Calculated properties

rev-vdW-DF2 predicts that SiH2I2 adsorbed on bare C54-TiSi2(001) (coverage 0.64 per nm², intact) (remark: the thin slab distorts; the surface is metastable, as it has a lower form; at best metastable, as a reacted form is lower in r2SCAN+rVV10) has a shortest adsorbate–surface I–Ti distance of 2.86 Å.

rev-vdW-DF2 gives AlH(CH3)2I adsorbed on Al-terminated γ-TiAl(110) (remark: an adsorbate has partly split; some starts fell apart, so it may be short-lived) a shortest I-Ti distance (adsorbate I, surface Ti) of 3.20 Å, a longest intra-adsorbate Al-C bond length of 2.27 Å, a length of the Al–H bond in the adsorbed state of 1.90 Å and a length of the Al–I bond in the adsorbed state of 3.22 Å.